crystal; case; theory; nearest Al neighbour distance from the Cu solute [Å]; Voronoi volume VV of solute Cu [Å^3]
Cu segregated at the Σ7 (321)[-111] symmetric tilt grain boundary in fcc Al; most stable site, one solute atom per 1.19 nm²; DFT (r2SCAN); 2.51; 14.7